Computed values

r²SCAN run on orthorhombic FeVO4 in Imma, No. 74, As dopant on an O site (next to 1 V), sublattice concentration 1/16 finished: lattice constant a = 5.900 Å, lattice constant b = 6.452 Å, lattice constant c = 6.768 Å, mean distance from the doped site to its nearest neighbour = 1.767 Å, change in volume per atom = 3.938 %
r²SCAN run on L12 Pt3In in Pm-3m, Nb substituting for In, 1 in 8 finished: lattice constant a = 4.008 Å, mean distance from the doped site to its 12 nearest neighbours = 2.782 Å, change in volume per atom = -0.455 %
r²SCAN run on FeSi-type RuSi, Li dopant on a Si site, sublattice concentration 1/16 finished: lattice constant a = 4.697 Å, mean distance from the doped site to its 13 nearest neighbours = 2.685 Å, change in volume per atom = -0.553 %
r2SCAN+D3(BJ) run on triclinic ordered ReS0.5Te1.5 in P-1, No. 2, Cl dopant on a S site, sublattice concentration 1/6 finished: lattice constant a = 6.900 Å, lattice constant b = 6.930 Å, lattice constant c = 7.074 Å, mean distance from the doped site to its 3 nearest neighbours = 2.430 Å, change in volume per atom = -0.519 %